- silanol-terminated SiO₂ (α-cristobalite, (101) face) with 4.9 single ≡Si–OH sites per nm², C atom (in C4H10AlO3; bonded to 2 H, O and C) of the adsorbed product of the step O-AlEt2* + O3 → O-AlEt(OOOEt)* (earlier: AlEt3 monomer binds at O-H and loses Et as C2H6), coverage = 0.61/nm2: PBEsol ΔSCF on r2SCAN+rVV10 geometries (remark: not checked against measurements; the product may have lower forms) C 1s binding energy shift relative to C bonded to 3 H and C in gas-phase AlEt3 0.95 eV